DFT results

crystal; symmetry; functional; optical dielectric constant calculated with r2SCAN
tetragonal MgIn2S4; I-4, tetragonal; r²SCAN; 4.84
tetragonal Cu3VO4; I-42m, tetragonal; r²SCAN; 10.19
monoclinic Rb5K5Cd3O8; Cm, monoclinic; r²SCAN; 3.47
tetragonal Fr2NbOF5; I4mm, tetragonal; r²SCAN; 2.30
KBiTe2; R-3m; r²SCAN; 10.12
tetragonal LiCuIn2Te4; I-4, tetragonal; r²SCAN; 8.73
tetragonal NaAlSi3O8; P-4, tetragonal; r²SCAN; 2.24
Sr2NiH4; P213; r²SCAN; 5.75
K2Na3Cd5O5F5; P4mm; r²SCAN; 3.52
tetragonal SrBe2N2; I4/mcm, tetragonal; r²SCAN; 4.66
BiTaO4; C2/c; r²SCAN; 5.74
rhombohedral NaCoS2; R-3m, rhombohedral; r²SCAN; 9.76